Calculated properties

SiO₂(101) (α-cristobalite, OSiMe3: 2.4 nm⁻², OH: 2.4 nm⁻²), surface O atom (bonded to H and Si, and to Hf of the adsorbate; 3.4 Å below the adsorbate-free surface's top heavy atom) beside intact adsorbed HfCl4, adsorbate coverage of 0.61 per nm²
functional: HSE06 ΔSCF on r2SCAN+rVV10 geometries
remark: its lab check passed, but had no case like this; one of several forms of this termination
O 1s XPS binding energy referred to the vacuum level of the surface before adsorption and calibrated to a single measured peak: 538.90 eV
O 1s binding energy shift relative to the substrate peak: 1.67 eV

amorphous InGaZnO4 with 6.9 OH per nm², surface O atom (bonded to Ga, and to Hf of the adsorbate; 0.3 Å below the adsorbate-free surface's top heavy atom) beside the adsorbed product of the step O-H* + Hf(NMe2)4 → O-Hf(NMe2)3* + HNMe2, coverage 0.86 per nm²
functional: r2SCAN ΔSCF on r2SCAN+rVV10 geometries
remark: its lab check passed, but had no case like this; one small patch, and a learned potential made the glass; the surface is metastable, as it has a lower form; the product may have lower forms
O 1s XPS binding energy referred to the vacuum level of the surface before adsorption and calibrated to a single measured peak: 534.88 eV
O 1s binding energy shift relative to the substrate peak: 0.33 eV
O 1s initial-state shift vs. the substrate line: -0.09 eV
relaxation contribution to the O 1s chemical shift with respect to the substrate peak: 0.42 eV

OH-terminated MgO(111) with a bridging OH density of 13.1 nm⁻², O atom (in C2F3O2; bonded to C, and to 3 Mg of the surface) of the adsorbed product of the step OH* + CF3COOH → O2CCF3* + H2O, adsorbate coverage of 1.09 per nm²
functional: HSE06 ΔSCF on r2SCAN+rVV10 geometries
remark: its lab check passed, but had no case like this; the product may have lower forms
O 1s XPS binding energy referred to the vacuum level of the surface before adsorption and calibrated to a single measured peak: 535.59 eV
O 1s binding energy shift relative to the substrate peak: 3.50 eV

o-phase Hf₀.₅Zr₀.₅O₂ MIM stack (TiN(111) electrodes, O excess of 5.6 atoms nm⁻²), O atom (bonded to 1 Hf at 2.04 Å and 3 Ti at 2.13 to 2.14 Å; 1.2 Å outside the electrode's outer plane that the polarization points towards) in a stack
functional: PBEsol ΔSCF on r2SCAN geometries
remark: atoms' shifts narrowly missed their lab check; one small model of the interface; the oxide has a head-to-head domain wall; the oxide's binding energies are probably too high
E_B(O 1s) relative to E_F, calibrated to one measured peak: 531.42 eV

hydroxylated alpha-phase Al₂O₃ (0001) with 15.3 × 10¹⁴ bridging OH groups per cm², surface O atom (bonded to 2 Al, and to Ga of the adsorbate; accepting an H bond from O; level with the adsorbate-free surface's top heavy atom) beside the adsorbed product of the step O-H* + GaEt3 → O-GaEt2* + C2H6, adsorbate coverage of 0.73 per nm²
functional: r2SCAN ΔSCF on r2SCAN+rVV10 geometries
remark: its lab check passed, but had no case like this; the product may have lower forms
O 1s XPS binding energy referred to the vacuum level of the surface before adsorption and calibrated to a single measured peak: 533.62 eV
O 1s binding energy shift relative to the substrate peak: -0.62 eV
O 1s initial-state shift vs. the substrate line: -0.65 eV
relaxation contribution to the O 1s chemical shift with respect to the substrate peak: 0.03 eV

amorphous Al2O3 between TiN(001) electrodes with 5.2 more O per nm², O atom (bonded to 3 Al at 1.75 to 1.88 Å; 3.6 Å into the amorphous Al2O3 from the electrode's outer plane) in a stack
functional: PBEsol ΔSCF on r2SCAN geometries
remark: atoms' shifts narrowly missed their lab check; one small model of the interface; the stack has a lower, rebuilt form; the oxide's binding energies are probably too high
E_B(O 1s) relative to E_F, calibrated to one measured peak: 530.12 eV

a-SiO₂ between two TiN(001) contacts (1.7 extra O/nm²), O atom (bonded to 2 Si at 1.62 to 1.71 Å with an angle of 96°; 2.5 Å from the defect's centre; 3.8 Å into the amorphous SiO2 from the electrode's outer plane) at interstitial H (2.0 Å into the amorphous SiO2 from the electrode's outer plane) in a stack
functional: LAK ΔSCF on r2SCAN geometries
remark: atoms' shifts narrowly missed their lab check; one small model of the interface; the oxide's binding energies are probably too high
E_B(O 1s) relative to E_F, calibrated to one measured peak: 531.59 eV

bare Si0.5Ge0.5(100), with buckled dimers (p(2×2)), O atom (bonded to H and C) of intact adsorbed hexafluoroacetylacetone (enol), coverage 0.82 per nm²
functional: HSE06 ΔSCF on r2SCAN+rVV10 geometries
remark: its lab check passed, but had no case like this; one random arrangement of the alloy
O 1s XPS binding energy referred to the vacuum level of the surface before adsorption and calibrated to a single measured peak: 537.81 eV

bare m-ZrO₂(1̄11) surface, surface O atom (bonded to 3 Zr, and to Hf of the adsorbate; 0.3 Å below the adsorbate-free surface's top heavy atom) beside intact adsorbed HfCp(NMe2)3, adsorbate coverage of 0.75 per nm²
functional: HSE06 ΔSCF on r2SCAN+rVV10 geometries
remark: its lab check passed, but had no case like this
O 1s XPS binding energy referred to the vacuum level of the surface before adsorption and calibrated to a single measured peak: 534.95 eV
O 1s binding energy shift relative to the substrate peak: -0.23 eV

amorphous HfO2 between TiN(001) electrodes with 5.2 more O per nm², O atom (bonded to 1 B at 1.42 Å, 1 Ti at 2.06 Å and 1 Hf at 2.12 Å; bonded to the added B; 1.9 Å into the amorphous HfO2 from the electrode's outer plane) at interstitial B (2.4 Å into the amorphous HfO2 from the electrode's outer plane) in a stack
functional: r2SCAN ΔSCF
remark: atoms' shifts narrowly missed their lab check; one small model of the interface; the stack has a lower, rebuilt form; includes a wider rearrangement of the stack; the oxide's binding energies are probably too high
E_B(O 1s) relative to E_F, calibrated to one measured peak: 531.68 eV

amorphous HfO2 with 6.7 OH per nm², surface O atom (bonded to H and 2 Hf; donating an H bond to O; 2.6 Å below the surface's top heavy atom)
functional: HSE06 ΔSCF on r2SCAN+rVV10 geometries
remark: its lab check passed, but had no case like this; one small patch, and a learned potential made the glass
binding energy E_b of the oxygen 1s level with respect to the vacuum level on a scale anchored to one measured peak: 535.37 eV
O 1s binding energy shift relative to the substrate peak: 1.02 eV

bare Ge(100) in the p(2×2) buckled-dimer reconstruction, O atom (bonded to H and C, and to Ge of the surface) of intact adsorbed MeOH, adsorbate coverage of 0.78 per nm²
functional: PBEsol ΔSCF on r2SCAN+rVV10 geometries
remark: less sure, as electrons probably drifted into a level that the hole pulls down
O 1s XPS binding energy referred to the vacuum level of the surface before adsorption and calibrated to a single measured peak: 538.88 eV

bare (101) surface of anatase TiO₂, surface O atom (bonded to 3 Ti; 0.6 Å below the surface's top heavy atom; one of 6 alike)
functional: r2SCAN ΔSCF on r2SCAN+rVV10 geometries
binding energy E_b of the oxygen 1s level with respect to the vacuum level on a scale anchored to one measured peak: 535.92 eV
O 1s binding energy shift relative to the substrate peak: 0.34 eV
O 1s initial-state shift vs. the substrate line: 0.06 eV
relaxation contribution to the O 1s chemical shift with respect to the substrate peak: 0.28 eV

4H-SiC(0001), with one OH on each top Si atom, surface O atom (bonded to H and Si, and to Hf of the adsorbate; donating an H bond to O; level with the adsorbate-free surface's top heavy atom; one of 3 alike) beside intact adsorbed HfF4, coverage 1.02 per nm²
functional: PBEsol ΔSCF on r2SCAN+rVV10 geometries
remark: its lab check passed, but had no case like this; an idealized termination
O 1s XPS binding energy referred to the vacuum level of the surface before adsorption and calibrated to a single measured peak: 537.39 eV

clean (001)-oriented C54 TiSi₂ surface, O atom (in ClMoO2; bonded to Mo, and to Ti of the surface) of reacted MoO2Cl2 (split into ClMoO2 (on Si and Ti) and Cl (on Ti)), adsorbate coverage of 0.64 per nm²
functional: RPBE ΔSCF on r2SCAN+rVV10 geometries
remark: its lab check passed, but had no case like this; the thin slab distorts; the surface is metastable, as it has a lower form; other products may be lower
E_B(O 1s) (E_F = 0, calibrated to one experimental line): 530.06 eV

bare W(110) surface, O atom (bonded to C, and to 3 W of the surface) of intact adsorbed acetone, adsorbate coverage of 0.88 per nm²
functional: PBEsol ΔSCF on r2SCAN+rVV10 geometries
remark: its lab check passed, but had no case like this
E_B(O 1s) (E_F = 0, calibrated to one experimental line): 532.07 eV

bare TiN(100), O atom (bonded to C, and to Ti of the surface) of intact adsorbed benzaldehyde, coverage 0.86 per nm²
functional: r2SCAN ΔSCF on r2SCAN+rVV10 geometries
remark: its lab check passed, but had no case like this
E_B(O 1s) (E_F = 0, calibrated to one experimental line): 531.06 eV

β-Si3N4(0001) with 6.0 OH and 6.0 NH per nm², surface O atom (bonded to Si, and to Hf of the adsorbate; accepting an H bond from N; level with the adsorbate-free surface's top heavy atom) beside intact adsorbed HfCl4, coverage 0.67 per nm²
functional: PBEsol ΔSCF on r2SCAN+rVV10 geometries
remark: its lab check passed, but had no case like this; the surface is metastable, as it has a lower form; a bond of the surface opens
O 1s XPS binding energy referred to the vacuum level of the surface before adsorption and calibrated to a single measured peak: 537.06 eV

TaC(001)/m-HfO₂(001)/TaC(001) MIM structure, O atom (bonded to 3 Hf at 2.04 to 2.14 Å; 4.7 Å into the monoclinic HfO2(001) from the electrode's outer plane) in a stack
functional: PBEsol ΔSCF on r2SCAN geometries
remark: atoms' shifts narrowly missed their lab check; one small model of the interface; the oxide's binding energies are probably too high
E_B(O 1s) relative to E_F, calibrated to one measured peak: 531.54 eV

amorphous Al₂O₃/monolayer WSe₂ stack, mean line of the regular O atoms inside the amorphous Al2O3 in a stack
functional: PBEsol ΔSCF on HSE06+D3(BJ) geometries
remark: one small model of the interface
core-level O 1s binding energy (from the valence band maximum of monolayer WSe2, calibrated to one measured line): 531.20 eV

bare Cu(111) surface, O atom (in CO; bonded to C) of reacted Fe(CO)5 (split into C4FeO4 (on Cu) and CO (on Cu)), adsorbate coverage of 1.14 per nm²
functional: r2SCAN ΔSCF on r2SCAN+rVV10 geometries
remark: its lab check passed, but had no case like this; other products may be lower
E_B(O 1s) (E_F = 0, calibrated to one experimental line): 531.38 eV

bare Si(100) in the p(2×2) buckled-dimer reconstruction, O atom (bonded to H and C) of intact adsorbed CF3COOH, adsorbate coverage of 0.85 per nm²
functional: r2SCAN ΔSCF on r2SCAN+rVV10 geometries
remark: at best metastable, as a reacted form is lower
O 1s XPS binding energy referred to the vacuum level of the surface before adsorption and calibrated to a single measured peak: 538.04 eV

bare NiAl(110), O atom (bonded to 2 Al and Ni of the surface; one of 3 alike) of reacted O3 (split into 3 × O (on Al and Ni)), coverage 1.08 per nm²
functional: PBEsol ΔSCF on r2SCAN+rVV10 geometries
remark: its lab check passed, but had no case like this; other products may be lower
E_B(O 1s) (E_F = 0, calibrated to one experimental line): 529.79 eV

clean RuAl(110) surface, O atom (in Cl2MoO2; bonded to Mo, and to Al of the surface) of reacted MoO2Cl2 (split into Cl2MoO (on Al and Ru) and O (on Al and Ru)), adsorbate coverage of 1.00 per nm²
functional: RPBE ΔSCF on r2SCAN+rVV10 geometries
remark: its lab check passed, but had no case like this; other products may be lower
E_B(O 1s) (E_F = 0, calibrated to one experimental line): 530.20 eV